First-principles data

carbon [Fd-3m, #227], substitutional Be atom neighboring the H interstitial, most stable geometry for each charge state by DFT-HSE06 => charge-state -1 relaxation volume, Fermi level pinned to the valence band edge 5.8 Å3, relaxation volume in charge state -1 with the Fermi level at the conduction band minimum 4.9 Å3, minimum dE_f/dε over defect orientations for biaxial tensile strain in the (001) plane, q = -1, EF at the VBM -319 meV/%, maximum dE_f/dε over defect orientations for biaxial tensile strain in the (001) plane, q = -1, EF at the VBM -257 meV/%, strain derivative of the defect formation energy for uniaxial stress along [110] (tensile strain positive), charge state -1, EF at the VBM, minimum over defect orientations -172 meV/%, maximum strain derivative of the defect formation energy over orientations, uniaxial tension along [110], charge state -1, Fermi level at the VBM -95 meV/%
La/Mo co-substituted Pca2₁ HfO₂ (La on 12.5% of cation sites, Mo on 6.25% of cation sites), stress-free, Hf₂₆La₄Mo₂O₆₄ SQS supercell, one configuration by r²SCAN+rVV10 => mean Born charge of lanthanum 4.36 e, mean Born charge of hafnium 5.25 e, mean Born charge of molybdenum 6.04 e, mean Born charge of oxygen -2.59 e